1. C<sub>5</sub>H<sub>4</sub>CuNS (#15): r2SCAN+rVV10 energy separation between the two highest valence bands 0.06 eV
2. AuRb<sub>2</sub>Cl (#63): r2SCAN+rVV10 energy separation between the two highest valence bands 2.07 eV
3. LaCoO3 (C2/c): r2SCAN+U energy separation between the two highest valence bands 0.20 eV
4. Ca3(SO4)3·2H2O (C2): r²SCAN energy separation between the two highest valence bands 0.01 eV
5. C<sub>3</sub>H<sub>5</sub>BrN<sub>2</sub>O (#14): r2SCAN+rVV10 energy separation between the two highest valence bands 0.00 eV
6. Cr<sub>2</sub>GaNaO<sub>8</sub> (#12): r²SCAN energy separation between the two highest valence bands 0.16 eV
7. AgCe2CsS5 (I4/mcm, no. 140): r2SCAN+rVV10 energy separation between the two highest valence bands 0.00 eV
8. Ca<sub>2</sub>Cs<sub>3</sub>At<sub>2</sub>Br<sub>5</sub> (#139): r2SCAN+rVV10 energy separation between the two highest valence bands 0.00 eV
9. GaSrF<sub>5</sub> (#19): r²SCAN energy separation between the two highest valence bands 0.00 eV
10. Tl<sub>2</sub>SI<sub>6</sub> (#225): r2SCAN+rVV10 energy separation between the two highest valence bands 0.00 eV
11. Er<sub>2</sub>TbCs<sub>3</sub>S<sub>6</sub> (#12): r2SCAN+rVV10 energy separation between the two highest valence bands 0.00 eV
12. C<sub>8</sub>H<sub>6</sub>F<sub>3</sub>NO (#2): r2SCAN+rVV10 energy separation between the two highest valence bands 0.04 eV
13. CaB<sub>8</sub>O<sub>15</sub>H<sub>4</sub> (#4): r²SCAN energy separation between the two highest valence bands 0.10 eV
14. SnIn<sub>3</sub>K<sub>3</sub>Br<sub>8</sub> (#166): r2SCAN+rVV10 energy separation between the two highest valence bands 0.00 eV
15. NaTlIn2Br4 (P2/m): r2SCAN+rVV10 energy separation between the two highest valence bands 1.89 eV
16. RbMg2Cd2Sb3 (Pmmm): r2SCAN+rVV10 energy separation between the two highest valence bands 0.01 eV
17. KRb3Cs2Br6 (C2/m, no. 12): r2SCAN+rVV10 energy separation between the two highest valence bands 0.00 eV
18. Sc<sub>2</sub>CuTlS<sub>4</sub> (#63): r²SCAN energy separation between the two highest valence bands 0.03 eV
19. RbMg2In2Cl7 (C2/m): r2SCAN+rVV10 energy separation between the two highest valence bands 0.12 eV
20. KYZnBr6 (P-31c): r2SCAN+rVV10 energy separation between the two highest valence bands 0.00 eV
21. Sr<sub>6</sub>As<sub>3</sub>P (#14): r2SCAN+rVV10 energy separation between the two highest valence bands 0.00 eV
22. RbLaN<sub>4</sub>H<sub>8</sub> (#15): r²SCAN energy separation between the two highest valence bands 0.07 eV
23. V<sub>2</sub>O<sub>11</sub>S<sub>2</sub> (#14): r²SCAN energy separation between the two highest valence bands 0.00 eV
24. Li<sub>10</sub>N<sub>3</sub>Cl (#187): r²SCAN energy separation between the two highest valence bands 0.18 eV